{"formula": "A-La2O3", "case": "aluminum replacing lanthanum, charge -1, spin 1/2, about Cs symmetry, nucleus: La with 7 O at 2.32 to 2.73 Å, 3.86 Å from the atom with the most spin, mean of 2 alike", "xc": "PBEsol on HSE06 geometries", "remark": "hardly checked against measurements for such a metal; the cell is far too small for this state; the orbital term is left out, and may be large; the isotropic part lacks core polarization", "A_iso(¹³⁹La) [MHz]": 21.4, "axial component T of the ¹³⁹La A-tensor (A∥ = a_iso + 2T) [MHz]": -0.35}